Calculated properties

Crystal; System; Theory; Remark; 295 K resistivity of a 5 nm-thick film [micro-ohm cm]; 295 K resistivity of a 10 nm-thick film [micro-ohm cm]; 295 K resistivity of a 20 nm-thick film [micro-ohm cm]; 295 K resistivity of a 50 nm-thick film [micro-ohm cm]
C49 zirconium disilicide; no grain boundaries, completely diffuse surface scattering, orientation average; r2SCAN + SOC + a Boltzmann size-effect model; "not checked against measurements; its bulk resistivity comes from a calculation that missed its lab check"; 46.8; 34.1; 27.1; 22.8